Calculations on an O atom (bonded to 2 In and 2 Ga; 3.80 Å from the defect) at interstitial H (charge +1; as a hydroxyl; nearest metals Zn at 2.4 Å, Zn at 2.5 Å, Zn at 2.6 Å, Ga at 2.6 Å and In at 2.6 Å) in amorphous phase of InGaZnO₄ (270 K/ps quench) with r²SCAN (remark: not checked against measurements; a learned potential made the glass; without the cell's charged background, about 0.2 eV higher per unit of positive charge; with the core hole its sign may differ) yield an O 1s binding energy shift without final-state effects, relative to the O average in the defect-free film of 0.61 eV and an O 1s binding energy shift in the initial-state approximation, relative to the same atom without the defect of 0.06 eV.